{"compound": "tin carbide(11-20) surface", "space_group": "P3m1, no. 156", "system": "5.4 Å thin film", "method": "MACE-MPA-0 (machine-learned potential)", "specific surface energy [J/m^2]": 0.74}
{"compound": "antifluorite lithia(111) surface", "system": "10.5 Å thin film", "method": "PBEsol", "remark": "doubtful: it includes the strain energy of another functional's geometry", "specific surface energy [J/m^2]": 0.60}